Calculated properties

We ran r2SCAN+U on Zn2Co3O8 (No. 2) and found that its average Zn Bader charge is 1.42 e, its average Co Bader charge is 1.68 e and its average O Bader charge is -0.98 e.

When Ta3NiB3 (No. 63) is calculated with r2SCAN, the modulus of rigidity (G) is 209 GPa, the Young's modulus is 506 GPa, the Poisson coefficient is 0.21, the ρ is 13.6 g/cm^3, the inverse volume compressibility is 293 GPa and the universal anisotropy factor AU is 0.07.

When ZrPt5Cu2 (No. 139) is calculated with r2SCAN (remark: metallic, and in good metals electrons carry most of the heat), the ratio of bulk modulus to shear modulus is 2.79, the longitudinal elastic wave velocity (vl) is 4.46 km/s, the transverse wave speed cT is 2.20 km/s, the mean sound velocity vm is 2.46 km/s, the Debye temperature is 298 K and the minimum lattice thermal conductivity is 0.81 W m-1 K-1.

We ran r2SCAN on CaPt5Sb2 (Immm) and found that its Re εr at 633 nm wavelength is -4.1 and its imaginary part of the dielectric constant at a wavelength of 633 nm is 18.